{"formula": "V_O near the a-HfO2/a-InGaZnO4 interface", "case": "6.4 Å into the amorphous InGaZnO4 from interface 1, at a site bonded to 1 Ga + 2 In + 1 Zn, Fermi level at the VBM of amorphous InGaZnO4, against O2 molecules", "xc": "r2SCAN meta-GGA", "remark": "one site in one model; not checked against measurements", "formation energy for a defect charge of +1 [eV]": 3.19, "formation energy for a defect charge of 0 [eV]": 4.34}
{"formula": "wurtzite Al0.67Sc0.33N(0001) capacitor with short-circuited Pt(111) electrodes", "case": "16 cation planes thick, ordered alloy with zigzag chains of the rarer cation, fcc Pt strained to fit the film, abrupt single-domain model, planes counted from the interface that the polarization points away from", "xc": "r2SCAN+rVV10", "remark": "not checked against measurements", "layer-resolved out-of-plane cation–anion polar shift (cation layer 7) [Å]": 0.51, "layer-resolved out-of-plane cation–anion polar shift (cation layer 8) [Å]": 0.51, "layer-resolved out-of-plane cation–anion polar shift (cation layer 9) [Å]": 0.51, "layer-resolved out-of-plane cation–anion polar shift (cation layer 10) [Å]": 0.51, "layer-resolved out-of-plane cation–anion polar shift (cation layer 11) [Å]": 0.51, "layer-resolved out-of-plane cation–anion polar shift (cation layer 12) [Å]": 0.51}